Relaxed structures from a DFT study of Ta at the Σ3 (112)[1-10] symmetric tilt grain boundary (coherent twin) in bcc W

They can include metastable forms and reference structures, such as a clean host or a free molecule. Learned potentials proposed many of the starting structures, and made any amorphous part.

A bicrystal and its third vector (TaW119), relaxed in r2SCAN:
120
Lattice="8.9633 0 0 4.4816 8.2333 0.0001 0 0.0004 26.089" pbc="T T T"
W 4.483 0.485 0
W 8.965 0.484 0
W 4.483 3.229 0
W 8.965 3.229 0
W 4.483 5.973 0
W 8.965 5.973 0
W 2.242 2.292 1.372
W 6.724 2.292 1.372
W 6.724 5.036 1.372
W 11.206 5.036 1.372
W 6.724 7.781 1.371
W 11.206 7.781 1.371
W 4.483 1.382 2.633
W 8.965 1.382 2.633
W 4.483 4.126 2.633
W 8.965 4.126 2.633
W 4.483 6.871 2.633
W 8.965 6.871 2.633
W 2.243 0.45 3.932
W 6.724 0.45 3.932
W 2.242 3.195 3.932
W 6.724 3.195 3.932
W 6.724 5.939 3.932
W 11.205 5.939 3.932
W 4.483 2.283 5.22
W 8.965 2.282 5.22
W 4.483 5.027 5.22
W 8.965 5.027 5.219
W 4.483 7.771 5.22
W 8.965 7.772 5.22
W 2.242 1.371 6.518
W 6.724 1.371 6.518
W 2.242 4.116 6.518
W 6.724 4.116 6.518
W 6.723 6.861 6.518
W 11.206 6.861 6.518
W 4.483 0.46 7.815
W 8.965 0.461 7.817
W 4.483 3.204 7.817
W 8.965 3.206 7.814
W 4.483 5.948 7.817
W 8.965 5.949 7.815
W 2.245 2.293 9.102
W 6.721 2.293 9.102
W 6.725 5.039 9.101
W 11.204 5.039 9.101
W 6.726 7.779 9.104
W 11.204 7.779 9.104
W 4.483 1.357 10.404
W 8.965 1.356 10.39
W 4.483 4.104 10.407
W 8.965 4.104 10.404
W 4.483 6.845 10.403
W 8.965 6.85 10.402
W 2.241 0.449 11.668
W 6.725 0.449 11.668
W 2.257 3.203 11.662
W 6.709 3.203 11.662
W 6.725 5.942 11.668
W 11.205 5.942 11.668
Ta 8.965 2.249 13.044
W 4.483 2.255 13.044
W 4.483 5.003 13.044
W 8.965 5.027 13.044
W 4.483 7.716 13.044
W 8.965 7.751 13.044
W 2.241 0.45 14.42
W 6.725 0.45 14.42
W 2.257 3.204 14.427
W 6.709 3.204 14.427
W 6.725 5.942 14.42
W 11.205 5.942 14.42
W 4.483 1.357 15.685
W 8.965 1.356 15.698
W 4.483 4.105 15.682
W 8.965 4.104 15.684
W 4.483 6.845 15.686
W 8.965 6.85 15.686
W 2.245 2.293 16.986
W 6.721 2.293 16.986
W 6.725 5.04 16.987
W 11.204 5.04 16.987
W 6.726 7.78 16.984
W 11.203 7.78 16.984
W 4.483 0.46 18.273
W 8.965 0.461 18.271
W 4.483 3.205 18.272
W 8.965 3.206 18.275
W 4.483 5.948 18.271
W 8.965 5.949 18.273
W 2.242 1.372 19.57
W 6.724 1.372 19.57
W 2.242 4.116 19.571
W 6.724 4.116 19.571
W 6.723 6.862 19.571
W 11.206 6.862 19.571
W 4.483 2.283 20.868
W 8.965 2.282 20.868
W 4.483 5.027 20.868
W 8.965 5.028 20.869
W 4.483 7.771 20.868
W 8.965 7.772 20.868
W 2.243 0.451 22.156
W 6.724 0.451 22.156
W 2.242 3.195 22.156
W 6.724 3.195 22.156
W 6.724 5.939 22.156
W 11.205 5.939 22.156
W 4.483 1.382 23.455
W 8.965 1.382 23.455
W 4.483 4.127 23.455
W 8.965 4.127 23.455
W 4.483 6.871 23.455
W 8.965 6.871 23.456
W 2.242 2.292 24.717
W 6.724 2.292 24.717
W 6.724 5.037 24.717
W 11.206 5.037 24.717
W 6.724 7.781 24.717
W 11.206 7.781 24.717

A bicrystal and its third vector (TaW59), relaxed in r2SCAN:
60
Lattice="4.4816 2.7444 0 -4.4816 5.4888 0.0001 -0.0001 0.0006 26.0904" pbc="T T T"
W -0.002 0.48 0
W -0.002 3.224 0
W -0.001 5.969 0
W 2.239 2.292 1.371
W -2.242 5.037 1.372
W 2.239 5.037 1.372
W -0.001 1.383 2.634
W -0.001 4.128 2.634
W 0 6.872 2.634
W -2.241 3.197 3.93
W 2.241 3.198 3.93
W -2.241 5.942 3.931
W 0.001 2.285 5.219
W 0 5.03 5.218
W 0.001 7.774 5.217
W 2.242 1.376 6.514
W -2.24 4.121 6.514
W 2.243 4.12 6.514
W 0.002 0.464 7.814
W 0.002 3.209 7.811
W 0.004 5.953 7.812
W 2.243 2.296 9.096
W -2.236 5.043 9.099
W 2.243 5.043 9.095
W 0.001 1.359 10.387
W 0.003 4.107 10.398
W 0.006 6.849 10.398
W -2.247 3.211 11.66
W 2.259 3.207 11.659
W -2.24 5.945 11.665
Ta 0.006 2.258 13.045
W 0.002 5.032 13.045
W 0.005 7.725 13.045
W -2.247 3.208 14.431
W 2.259 3.205 14.432
W -2.239 5.943 14.426
W 0.001 1.356 15.704
W 0.003 4.104 15.693
W 0.006 6.847 15.693
W 2.243 2.293 16.994
W -2.236 5.04 16.992
W 2.243 5.04 16.996
W 0.002 0.461 18.278
W 0.002 3.206 18.28
W 0.003 5.95 18.279
W -2.24 4.118 19.576
W 2.243 4.117 19.577
W -2.24 6.861 19.576
W 0 2.282 20.872
W 0 5.027 20.873
W 0 7.771 20.874
W -2.241 3.194 22.16
W 2.241 3.195 22.16
W -2.241 5.939 22.16
W -0.001 1.381 23.457
W -0.001 4.125 23.457
W -0.001 6.87 23.458
W 2.239 2.289 24.719
W -2.242 5.034 24.719
W 2.239 5.034 24.719

A bicrystal and its third vector (TaW19), relaxed in r2SCAN:
20
Lattice="4.4816 0 0 0 2.7444 0.0001 -0.0002 0.0009 26.1623" pbc="T T T"
W 0.002 0.489 0
W 2.242 2.294 1.37
W 0.001 1.384 2.632
W 2.242 0.453 3.93
W 0.001 2.285 5.22
W 2.242 1.374 6.515
W 0.001 0.461 7.813
W 2.241 2.292 9.096
W 0.001 1.347 10.394
W 2.241 0.467 11.674
Ta 0.001 2.235 13.08
W 2.242 0.468 14.487
W 0.001 1.348 15.767
W 2.242 2.294 17.065
W 0.002 0.462 18.348
W 2.242 1.376 19.646
W 0.002 2.287 20.941
W 2.242 0.454 22.231
W 0.002 1.385 23.529
W 2.242 2.296 24.791
